Simulation summary

PtFeSr2O6 (P21/c, No. 14), at 300 K by r2SCAN+U → median mean free path of heat-carrying phonons 15 nm, median vg of heat-carrying phonons 2.7 km/s, thermal-conductivity-weighted median phonon lifetime 4.9 ps
TaDy3O7 (C2221, No. 20), at 300 K by r2SCAN → median mean free path of heat-carrying phonons 23 nm, median vg of heat-carrying phonons 2.6 km/s, thermal-conductivity-weighted median phonon lifetime 9.1 ps
Cr3Se3S (Cm, No. 8), at 600 K by r2SCAN → median mean free path of heat-carrying phonons 11 nm, median vg of heat-carrying phonons 2.5 km/s, thermal-conductivity-weighted median phonon lifetime 4.2 ps
AlB2-type TaB2 (P6/mmm), at 300 K by r2SCAN → median mean free path of heat-carrying phonons 86 nm, median vg of heat-carrying phonons 2.6 km/s, thermal-conductivity-weighted median phonon lifetime 38 ps
defect chalcopyrite Ga2MgSe4, at 600 K by r2SCAN+rVV10 → median mean free path of heat-carrying phonons 38 nm, median vg of heat-carrying phonons 2.1 km/s, thermal-conductivity-weighted median phonon lifetime 16 ps
PtMnAsO6 (C2/c, No. 15), at 600 K by r2SCAN+U → median mean free path of heat-carrying phonons 20 nm, median vg of heat-carrying phonons 3.2 km/s, thermal-conductivity-weighted median phonon lifetime 5.9 ps
Li2CrVO4 (C2/m), at 300 K by r2SCAN+U → median mean free path of heat-carrying phonons 17 nm, median vg of heat-carrying phonons 4.6 km/s, thermal-conductivity-weighted median phonon lifetime 3.6 ps
PdMnAgO4 (Imma, No. 74), at 300 K by r2SCAN+U → median mean free path of heat-carrying phonons 13 nm, median vg of heat-carrying phonons 2.3 km/s, thermal-conductivity-weighted median phonon lifetime 6.4 ps
Ba3In2P4O16 (P21/c, No. 14), at 600 K by r2SCAN → median mean free path of heat-carrying phonons 9.0 nm, median vg of heat-carrying phonons 2.4 km/s, thermal-conductivity-weighted median phonon lifetime 3.6 ps
In2ScBiO6 (R3, No. 146), at 600 K by r2SCAN → median mean free path of heat-carrying phonons 30 nm, median vg of heat-carrying phonons 2.6 km/s, thermal-conductivity-weighted median phonon lifetime 9.2 ps
Mn4La2Ba2O11 (Cmmm, No. 65), at 600 K by r2SCAN+U → median mean free path of heat-carrying phonons 17 nm, median vg of heat-carrying phonons 3.1 km/s, thermal-conductivity-weighted median phonon lifetime 4.4 ps
6H-ZnSe, at 300 K by r2SCAN → median mean free path of heat-carrying phonons 130 nm, median vg of heat-carrying phonons 2.2 km/s, thermal-conductivity-weighted median phonon lifetime 53 ps
CaMg30VO32 (P4/mmm), at 300 K by r2SCAN+U → median mean free path of heat-carrying phonons 170 nm, median vg of heat-carrying phonons 6.1 km/s, thermal-conductivity-weighted median phonon lifetime 29 ps
V2MgO5 (Cmcm, No. 63), at 600 K by r2SCAN+U → median mean free path of heat-carrying phonons 8.0 nm, median vg of heat-carrying phonons 3.5 km/s, thermal-conductivity-weighted median phonon lifetime 2.3 ps
YGd7O12 (I212121, No. 24), at 300 K by r2SCAN → median mean free path of heat-carrying phonons 150 nm, median vg of heat-carrying phonons 2.7 km/s, thermal-conductivity-weighted median phonon lifetime 48 ps
Sm3WO9B (P63, No. 173), at 300 K by r2SCAN → median mean free path of heat-carrying phonons 33 nm, median vg of heat-carrying phonons 2.6 km/s, thermal-conductivity-weighted median phonon lifetime 10 ps
Eu2CN2Cl2 (C2/m, No. 12), at 300 K by r2SCAN → median mean free path of heat-carrying phonons 31 nm, median vg of heat-carrying phonons 1.9 km/s, thermal-conductivity-weighted median phonon lifetime 15 ps
CrCoS3 (P21/m, No. 11), at 600 K by r2SCAN → median mean free path of heat-carrying phonons 22 nm, median vg of heat-carrying phonons 3.1 km/s, thermal-conductivity-weighted median phonon lifetime 6.3 ps
GaInTeO6 (P-31c, No. 163), at 600 K by r2SCAN → median mean free path of heat-carrying phonons 30 nm, median vg of heat-carrying phonons 3.3 km/s, thermal-conductivity-weighted median phonon lifetime 8.0 ps
GaS (R3m, No. 160), at 600 K by r2SCAN+rVV10 → median mean free path of heat-carrying phonons 54 nm, median vg of heat-carrying phonons 2.6 km/s, thermal-conductivity-weighted median phonon lifetime 18 ps
Al3Pd5 (Pbam, No. 55), at 600 K by r2SCAN → median mean free path of heat-carrying phonons 5.1 nm, median vg of heat-carrying phonons 2.2 km/s, thermal-conductivity-weighted median phonon lifetime 2.2 ps
ordered AlSb0.5P0.5 (P-4m2, No. 115), at 600 K by r2SCAN+rVV10 → median mean free path of heat-carrying phonons 110 nm, median vg of heat-carrying phonons 2.8 km/s, thermal-conductivity-weighted median phonon lifetime 41 ps
Al2CTe (I-42d, No. 122), at 300 K by r2SCAN → median mean free path of heat-carrying phonons 190 nm, median vg of heat-carrying phonons 3.3 km/s, thermal-conductivity-weighted median phonon lifetime 53 ps
InVO(PO4) (P-1), at 600 K by r2SCAN+U → median mean free path of heat-carrying phonons 21 nm, median vg of heat-carrying phonons 3.1 km/s, thermal-conductivity-weighted median phonon lifetime 5.9 ps